interstitial N at the (011) twin boundary in C54 TiSi2 (one solute atom per 1.13 nm², with a the shortest axis and c the longest) was studied in RPBE (remark: not checked against measurements), where its energy of the solute at its most stable segregation site minus that at an interstitial site in bulk TiSi₂ equals -0.27 eV.
interstitial O at the coincidence interface of C54 TiSi2(001) with Ti-terminated TiN(111) (one solute atom per 1.38 nm², matched at 7:19 surface cells, rotated by 4.2°, TiN strained by -3.1% and -3.6%, with a the shortest axis and c the longest) was studied in DFT (PBEsol) (remark: not checked against measurements; an idealized interface, with no sites tried inside the TiN; the host has moments that may be an artifact; the interface was relaxed in a higher electronic state), where its energy of the solute at its most stable segregation site minus that at an interstitial site in bulk TiSi₂ equals -2.68 eV.